Simulation summary

DD-PBE0 on HSE06 geometries gives substitutional C on the Al site adjacent to substitutional Hf on the Al site in corundum (Al<sub>2</sub>O<sub>3</sub>) (charge +1, spin 1/2, about C3 symmetry, nucleus: Al with 6 O at 1.82 to 2.14 Å, 3.19 Å from the atom with the most spin, mean of 3 alike) (remark: this charge is never the stable one) a ²⁷Al C<sub>Q</sub> of 5.27 MHz and a net unpaired spin inside the atomic Voronoi polyhedron of 0.006 electrons.

r²SCAN on HSE06 geometries predicts that substitutional Li on the Al site adjacent to substitutional Ti on the Al site in w-AlN (charge +1, spin 1, about C1 symmetry, nucleus: Al with 4 N at 1.87 to 1.89 Å, 4.61 Å from the atom with the most spin) (remark: the ground state is unsure) has a ²⁷Al C<sub>Q</sub> of -3.60 MHz and a net unpaired spin inside the atomic Voronoi polyhedron of -0.003 electrons.